{"formula": "SrLa5In4", "sg": "P4/mmm", "case": "cadmium atom occupying an indium lattice site (site 2 of 2), 1 in 16", "xc": "AM05", "DOS within ~0.4 eV of EF [states/eV per atom]": 1.072}
{"formula": "CrAl3", "sg": "P63/mmc", "case": "(0001) surface, 6.8 Å film", "xc": "PBEsol+SOC", "DOS within ~0.2 eV of EF [states/eV per atom]": 0.683, "maximum atom-resolved spin moment [μB]": 2.025, "magnitude of the largest atomic orbital magnetic moment [μB]": 0.011}
{"formula": "MgScNi4", "sg": "F-43m", "case": "zinc atom occupying a nickel lattice site, 1 in 16", "xc": "DFT (r2SCAN)", "DOS within ~0.4 eV of EF [states/eV per atom]": 0.731}
{"formula": "Ga4PBi2Sb", "sg": "P-42m", "xc": "DFT (r2SCAN)", "formation energy per atom [eV atom⁻¹]": -0.12}
{"formula": "W2B", "sg": "I4/mcm", "case": "Se substituting for B, 1 in 8", "xc": "TM", "DOS within ~0.4 eV of EF [states/eV per atom]": 0.557}
{"formula": "Sc3Sb2S", "sg": "P-3m1", "case": "(11-20) surface, 5.9 Å film", "xc": "r²SCAN+SOC", "WF [eV]": 3.96}
{"formula": "LiTbSe2", "sg": "R-3m", "xc": "HISS", "magnetic moment per atom [Bohr magnetons per atom]": 1.50}
{"formula": "SnHgS2", "sg": "R-3m", "xc": "PET-OMAD-S (machine-learned potential)", "elastic constant C44 [GPa]": 5.41, "ν_VRH": 0.271}